{"formula": "α-quartz SiO2", "sg": "P3_221, #154", "case": "defect pair of a F substitutional on O and a Zr substitutional on Si (F_O–Zr_Si), in the q = -1 charge state", "xc": "DFT-r2SCAN", "mean Bader charge on 2 O atoms at 3.4 Å from the defect centre [e]": -1.62, "net Bader charge of one silicon atom located 3.4 Å from the centre of the defect [e]": 3.23, "mean Bader charge on 2 O atoms at 3.5 Å from the defect centre [e]": -1.62, "net Bader charge of one oxygen atom located 3.6 Å from the centre of the defect [e]": -1.61, "net Bader charge of one silicon atom located 3.9 Å from the centre of the defect [e]": 3.23, "net Bader charge of one silicon atom located 4.1 Å from the centre of the defect [e]": 3.22}